crystal & symmetry & case & functional & remark & result \\
\hline
Ca-Ni-Ga compound CaNi$_{2}$Ga$_{2}$ & P4/nmm, #129 & - & hybrid DFT (HSE06) & - & mean density of states in a window of roughly ±0.2 eV centred on E$_{F}$ 0.446 states/eV per atom \\
hafnium tantalum silicide Hf$_{2}$TaSi$_{2}$ & P4/mbm, #127 & (100)-oriented surface, d$_{slab}$ = 13.6 Å & r²SCAN+rVV10 & - & mean density of states in a window of roughly ±0.2 eV centred on E$_{F}$ 0.625 states/eV per atom \\
rubidium silver gallium fluoride RbAgGaF$_{6}$ & C2, #5 & - & DFT (r2SCAN) & - & mean density of states in a window of roughly ±0.2 eV centred on E$_{F}$ 0.612 states/eV per atom \\
Mg-Zn-Al compound Mg$_{3}$ZnAl & C2/m, #12 & - & r²SCAN+D3(BJ) & - & mean density of states in a window of roughly ±0.2 eV centred on E$_{F}$ 0.293 states/eV per atom \\
RuCo4Ni2 & I4mm & (100) surface, 6.3 Å film & DFT (PBEsol) & doubtful: the cells may differ in a second way, such as a distortion that only some of them made, so their differences needn't come from the stated change & mean density of states in a window of roughly ±0.2 eV centred on E$_{F}$ 1.324 states/eV per atom; spin polarization near the Fermi level -47.07 %; maximum local spin moment 1.914 μ_B \\
tantalum zinc gallium carbide Ta$_{4}$ZnGaC$_{2}$ & P$\bar{6}$m2, #187 & (11$\bar{2}$0)-oriented surface, d$_{slab}$ = 4.6 Å & hybrid DFT (HSE06) & doubtful & mean density of states in a window of roughly ±0.2 eV centred on E$_{F}$ 0.384 states/eV per atom \\
Mg-Ti-Mo compound MgTi$_{2}$Mo & P4/mmm, #123 & - & optPBE-vdW & - & mean density of states in a window of roughly ±0.2 eV centred on E$_{F}$ 1.100 states/eV per atom; Fermi-surface average of v$_{F}$ 2.509 10⁵ m/s; Voigt–Reuss–Hill shear modulus 29.84 GPa; Young's modulus E in the Hill approximation 80.77 GPa; C$_{11}$ 188.4 GPa; C$_{12}$ 83.15 GPa \\
Rh-Cu compound Rh$_{5}$Cu & P4/mmm, #123 & (110)-oriented surface, d$_{slab}$ = 3.8 Å & r²SCAN+rVV10+SOC & - & mean density of states in a window of roughly ±0.2 eV centred on E$_{F}$ 2.088 states/eV per atom \\
tantalum tungsten molybdenum silicide TaWMoSi$_{6}$ & I4mm, #107 & (110)-oriented surface, d$_{slab}$ = 6.8 Å & rev-vdW-DF2 & - & mean density of states in a window of roughly ±0.2 eV centred on E$_{F}$ 0.656 states/eV per atom \\
nickel gold indium antimonide Ni$_{2}$AuInSb & P3m1, #156 & (11$\bar{2}$0)-oriented surface, d$_{slab}$ = 8.5 Å & rVV10 & - & mean density of states in a window of roughly ±0.2 eV centred on E$_{F}$ 0.557 states/eV per atom \\
Nb-Cu compound NbCu$_{2}$ & P6/mmm, #191 & - & DFT (PBEsol) & - & mean density of states in a window of roughly ±0.2 eV centred on E$_{F}$ 0.303 states/eV per atom; Fermi-surface average of v$_{F}$ 5.499 10⁵ m/s; Voigt–Reuss–Hill shear modulus 90.56 GPa; Young's modulus E in the Hill approximation 233.6 GPa; C$_{11}$ 331.3 GPa; C$_{12}$ 119.1 GPa \\
Ir3Co4Pt & P4mm & (110) surface, 9.3 Å film & DFT (r2SCAN) & - & mean density of states in a window of roughly ±0.2 eV centred on E$_{F}$ 1.091 states/eV per atom; spin polarization near the Fermi level -27.77 %; maximum local spin moment 2.189 μ_B \\
Hf-Mo-Fe compound Hf$_{5}$MoFe$_{4}$ & P4/mmm, #123 & - & DFT (r2SCAN) & - & mean density of states in a window of roughly ±0.2 eV centred on E$_{F}$ 0.433 states/eV per atom \\
Sc2Cu2Sn & P4/mbm & (100) surface, 3.5 Å film & N12 & - & mean density of states in a window of roughly ±0.2 eV centred on E$_{F}$ 1.035 states/eV per atom \\
ordered Mg$_{0.6}$Zn$_{0.4}$(100) surface & Immm, #71 & d$_{slab}$ = 8.8 Å & r²SCAN+D3(BJ) & doubtful & mean density of states in a window of roughly ±0.2 eV centred on E$_{F}$ 0.435 states/eV per atom \\
Ca-Pt-Au compound Ca$_{2}$PtAu & Amm2, #38 & - & rev-vdW-DF2 & - & mean density of states in a window of roughly ±0.2 eV centred on E$_{F}$ 0.347 states/eV per atom; Fermi-surface average of v$_{F}$ 6.826 10⁵ m/s \\
zirconium tantalum silicide Zr$_{2}$TaSi$_{2}$ & P4/mbm, #127 & (100)-oriented surface, d$_{slab}$ = 10.2 Å & DFT (r2SCAN) & - & mean density of states in a window of roughly ±0.2 eV centred on E$_{F}$ 0.803 states/eV per atom \\
nickel thallium selenide Ni$_{2}$TlSe$_{2}$ & I4/mmm, #139 & (101)-oriented surface, d$_{slab}$ = 11.0 Å & DFT (PBEsol) & - & mean density of states in a window of roughly ±0.2 eV centred on E$_{F}$ 0.859 states/eV per atom \\
calcium yttrium zirconium nitride Ca$_{3}$YZr$_{2}$N$_{6}$ & C2/m, #12 & (010)-oriented surface, d$_{slab}$ = 15.1 Å & MVS & - & mean density of states in a window of roughly ±0.2 eV centred on E$_{F}$ 0.471 states/eV per atom \\
Co-Sn compound CoSn$_{4}$ & Ccce, #68 & - & DFT (r2SCAN) & - & mean density of states in a window of roughly ±0.2 eV centred on E$_{F}$ 0.403 states/eV per atom \\
Ag-Sn compound Ag$_{5}$Sn & Cmmm, #65 & - & WC & - & mean density of states in a window of roughly ±0.2 eV centred on E$_{F}$ 0.288 states/eV per atom \\
molybdenum vanadium telluride MoVTe$_{4}$ & Cm, #8 & - & DFT (LDA) & - & mean density of states in a window of roughly ±0.2 eV centred on E$_{F}$ 0.456 states/eV per atom \\
V-Cu compound VCu$_{2}$ & P6/mmm, #191 & - & DFT (PBEsol) & - & mean density of states in a window of roughly ±0.2 eV centred on E$_{F}$ 0.401 states/eV per atom; Fermi-surface average of v$_{F}$ 3.720 10⁵ m/s; Voigt–Reuss–Hill shear modulus 89.83 GPa; Young's modulus E in the Hill approximation 232.5 GPa; C$_{11}$ 352.5 GPa; C$_{12}$ 128.0 GPa \\
Ti$_{6}$NO$_{2}$(11$\bar{2}$0) surface & P$\bar{3}$1m, #162 & d$_{slab}$ = 5.1 Å & DFT (r2SCAN) & - & mean density of states in a window of roughly ±0.2 eV centred on E$_{F}$ 1.231 states/eV per atom \\
Ta-Rh-Pt compound Ta$_{5}$Rh$_{4}$Pt & P4/mmm, #123 & - & AM05 & - & mean density of states in a window of roughly ±0.2 eV centred on E$_{F}$ 0.730 states/eV per atom \\
Ba-Ni-Ga compound BaNiGa$_{2}$ & R$\bar{3}$m, #166 & (11$\bar{2}$0)-oriented surface, d$_{slab}$ = 4.1 Å & r²SCAN+SOC & - & mean density of states in a window of roughly ±0.2 eV centred on E$_{F}$ 0.820 states/eV per atom \\
Sc2MnGe2 & P4/mbm & (100) surface, 13.0 Å film & hybrid DFT (HSE06) & not the ground state & mean density of states in a window of roughly ±0.2 eV centred on E$_{F}$ 0.375 states/eV per atom; spin polarization near the Fermi level -1.36 %; maximum local spin moment 4.433 μ_B \\
Ni5Ge & C2/m & (100) surface, 3.7 Å film & r²SCAN+rVV10 & - & mean density of states in a window of roughly ±0.2 eV centred on E$_{F}$ 0.886 states/eV per atom; spin polarization near the Fermi level -67.65 %; maximum local spin moment 0.615 μ_B \\
ReW2S3Se3 & Cm, No. 8 & two-dimensional crystal, layer number N = 1 & DFT (LDA) & - & mean density of states in a window of roughly ±0.2 eV centred on E$_{F}$ 0.526 states/eV per atom \\
L10 VIr & P4/mmm & (101) surface, 17.4 Å film & DFT (LDA) & - & mean density of states in a window of roughly ±0.2 eV centred on E$_{F}$ 0.717 states/eV per atom \\
Co-Pt-Ni compound Co$_{3}$PtNi$_{2}$ & C2/m, #12 & (100)-oriented surface, d$_{slab}$ = 11.4 Å & DFT (LDA) & - & mean density of states in a window of roughly ±0.2 eV centred on E$_{F}$ 1.300 states/eV per atom; spin polarization near the Fermi level -70.28 %; maximum local spin moment 1.887 μ_B \\
titanium nitride Ti$_{4}$N$_{3}$ & R$\bar{3}$m, #166 & (11$\bar{2}$0)-oriented surface, d$_{slab}$ = 5.9 Å & hybrid DFT (HSE06) & - & mean density of states in a window of roughly ±0.2 eV centred on E$_{F}$ 0.493 states/eV per atom \\